1. Bi2In3S7 (space group Cmc21): r²SCAN+rVV10 enthalpy of formation -0.52 eV atom⁻¹
2. Li2Ni(PO4)F (space group Pnma): r²SCAN+U average volume per atom 9.8 Å³ per atom
3. Pd5Cu3 (space group Fmmm): r2SCAN theoretical band-gap energy 0.00 eV
4. YNi5Si2 (space group Immm): r2SCAN CIELAB lightness L* 80, a* 3, CIELAB yellow-blue coordinate b* 6, chroma in the CIE L*a*b* colour space 6
5. MnPt5 (space group Cmmm): r2SCAN unsigned on-site spin magnetic moment (Mn, w/ SOC) 4.06 Bohr magnetons, unsigned on-site spin magnetic moment (Pt, w/ SOC) 0.18 Bohr magnetons, total spin moment M_spin with spin–orbit coupling (SOC) 4.95 μB per formula unit
6. Mn2HfTe4 (space group C2/m): r²SCAN+rVV10 dNN(Mn–Te) 2.77 angstrom, dNN(Hf–Te) 2.85 angstrom
7. MoP (space group I41md): r2SCAN density of states at the Fermi energy 0.59 per eV per atom
8. Y4GaSi3 (space group Pmm2): r2SCAN mean Bader charge on yttrium atoms 1.53 e, mean Bader charge on gallium atoms -1.37 e, mean Bader charge on silicon atoms -1.58 e